Q: What does rev-vdW-DF2//r2SCAN+rVV10 give for the reaction C6H15Si* + H2O → C6H16OSi + H* at a full inhibitor layer of butyl(dimethylamino)dimethylsilane (bound by SiMe2(nBu)(NMe2) + H* → SiC6H15* + C2H7N; 2.5 per nm²) on a-HfO2 slab with 6.7 surface OH per nm² (supercell area of 1.19 nm²) (remark: r2SCAN+rVV10 missed its lab check on layers' densities and losses; one patch of a glass that a learned potential made; other bonds change too)?
A: The ΔE, separated reactants → separated products is 0.88 eV and the desorption energy of the gaseous by-product is 1.02 eV.

Task: estimate the r2SCAN+rVV10 result for the reaction Ru(tmm)(CO)3 → Ru(tmm)(CO)2* + CO* (Ru(tmm)(CO)3 = tricarbonyl(trimethylenemethane)ruthenium) at a full inhibitor layer of aniline (bound by aniline → C6H6N* + ½ H2; 3.9 per nm²), less one molecule per cell, on bare Cu(100) (1.01 nm² cell) (remark: the inhibitors move aside, over an unknown barrier).
Answer: q_Bader of the reacting Ru atom at the transition state 0.66 e and q_Bader of the reacting C atom at the transition state 0.80 e

Q: What does transition-state theory on HSE06-D3(BJ)//r2SCAN+rVV10 give for MoO2Cl2 adsorbed on a full inhibitor layer of octylphosphonic acid (bound by OctPO3H2 + OH* → PC8H18O3* + H2O; 4.1 per nm²) on a-SiO2 slab with 4.1 surface OH per nm² (cell footprint 1.45 nm², gas pressure set to 10 Pa) (remark: not checked against measurements; one patch of a glass that a learned potential made; the slab has a lower form; with estimated vibrations)?
A: The log10 θeq of the intact molecule at 400 °C, neglecting reactions is -9.0.

Q: What does r2SCAN+rVV10 give for a full inhibitor layer of pyridine (bound by pyridine → pyridine*) on disordered RuO2 layer on Ru(0001), with 3.8 OH per nm² (a model of ruthenium's native oxide) (1.57 nm² cell, 1.9 molecules per nm²) (remark: one more molecule would fit; one patch of a glass that a learned potential made)?
A: The surface work function is 3.25 eV.

Q: What does transition-state theory on rev-vdW-DF2//r2SCAN+rVV10 give for the reaction TiCl4 → TiCl3* + Cl* at a full inhibitor layer of bis(dimethylamino)dimethylsilane (bound by SiMe2(NMe2)2 → SiC6H17N2* + ½ H2; 1.9 per nm²) on Ru (0001), bare (cell footprint 1.57 nm², gas pressure set to 10 Pa) (remark: not checked against measurements; from a constrained structure, not a true saddle; the adsorbed precursor is ionized, so this holds only at about one per cell; the inhibitors move aside, over an unknown barrier; the rate leaves out the wait in a deeper state, so may be far too fast; the top may be a constrained point on the way into the layer; with estimated vibrations)?
A: The log10(k/s⁻¹) from the adsorbed state at 250 °C is 8.6.

Q: What does r2SCAN+rVV10 give for the reaction [C6H6N]* + Mo(MeCp)(CO)2(NO) → [C6H6N]Mo(MeCp)(CO)(NO)* + CO (Mo(MeCp)(CO)2(NO) = dicarbonyl(methylcyclopentadienyl)(nitrosyl)molybdenum) at a full inhibitor layer of aniline (bound by aniline → C6H6N* + ½ H2; 4.5 per nm²), less one molecule per cell, on bare TiN(100) (1.78 nm² cell) (remark: not checked against measurements)?
A: The energy change of reaction from isolated reactants to adsorbed products is 0.70 eV and the ΔE, separated reactants → separated products is 0.97 eV.

Task: estimate the HSE06-D3(BJ)//r2SCAN+rVV10 result for bis(cyclopentadienyl)dihydridomolybdenum adsorbed on a full inhibitor layer of acetic acid (bound by AcOH + NH2* → C2H3O2* + NH3; 4.3 per nm²) on amorphous Si3N4 with 4.3 NH2 and 4.3 NH per nm² (1.16 nm² cell) (remark: not checked against measurements; one patch of a glass that a learned potential made; the slab has a lower form).
Answer: energy of molecular adsorption, with negative values meaning bound -0.91 eV

Task: estimate the transition-state theory on HSE06-D3(BJ)//r2SCAN+rVV10 result for the reaction O-[C8H11O2Si]* + MoCl5 → O-MoCl4* + [C8H11O2Si]Cl at a full inhibitor layer of trimethoxy(phenyl)silane (bound by SiPh(OMe)3 + H* → SiC8H11O2* + CH4O; 1.8 per nm²), less one molecule per cell, on a-Al2O3 slab with 7.2 surface OH per nm² (cell footprint 1.11 nm², gas pressure set to 10 Pa) (remark: not checked against measurements; an unconfirmed saddle; one patch of a glass that a learned potential made; the slab has a lower form; with estimated vibrations).
Answer: log10(k/s⁻¹) from the adsorbed state at 400 °C 3.0

Q: What does transition-state theory on rev-vdW-DF2//r2SCAN+rVV10 give for the reaction [C6H5N]H* + HfCp(NMe2)3 → [C6H5N]Hf(C5H5)(NMe2)2* + HNMe2 (HfCp(NMe2)3 = (cyclopentadienyl)tris(dimethylamido)hafnium) at a full inhibitor layer of aniline (bound by aniline → C6H6N* + ½ H2; 2.7 per nm²) on bare W(110) (1.48 nm² cell, gas at 10 Pa) (remark: not checked against measurements; with estimated vibrations)?
A: The log10 of the site-normalised net rate (s⁻¹) at 150 °C, parallel reactions not considered is -16.9, the log10 of the site-normalised net rate (s⁻¹) at 250 °C, parallel reactions not considered is -15.0 and the log10 of the site-normalised net rate (s⁻¹) at 350 °C, parallel reactions not considered is -13.7.

Q: What does optB88-vdW//r2SCAN+rVV10 give for the reaction Si-H* + Mo(NtBu)2(NMe2)2 → Si-Mo(NtBu)2(NMe2)* + HNMe2 (Mo(NtBu)2(NMe2)2 = bis(tert-butylimido)bis(dimethylamido)molybdenum) on H-passivated Si(100)-2×1 with each dimer atom bonded to one H (supercell area of 2.36 nm²) (remark: r2SCAN+rVV10 missed its lab check on barriers; a higher saddle may lie on the way)?
A: The reaction barrier from the adsorbed state is 0.59 eV and the transition-state level, with the zero of energy at the separated reactants is -0.30 eV.